1. Al(acac)(CH3)2 adsorbed on Al/Cu-terminated η2-CuAl(001) (axes b < c < a), acac: acetylacetonate: rev-vdW-DF2 d_min(O–Al), adsorbate O to surface Al 1.88 Å, d_min(C–Al), adsorbate C to surface Al 2.12 Å, Al–C bond length in the adsorbate 1.97 Å, length of the longest C-C bond within the adsorbed species 1.52 Å, maximum Al-O bond length within the adsorbate 1.89 Å, maximum C-O bond length within the adsorbate 1.49 Å
2. atomic O on CO-precovered (6.6 nm⁻²) Al/Co-terminated CoAl(110), simulation cell of 0.91 nm² in the surface plane: rev-vdW-DF2 d_min(O–Al), adsorbate O to surface Al 1.81 Å, d_min(O–Co), adsorbate O to surface Co 2.00 Å